Q: What does PBE0 give for Zr on Hf's site in monoclinic HfO2 (space group P21/c)?
A: The ε(−/0) − E_v is 5.99 eV.